Compound, Space group, System, Method, Conduction band minimum below the vacuum level [eV]
Na3I2Br(11-20) slab, P-6m2, film thickness 8.6 Å, PBE+D3(BJ), 2.05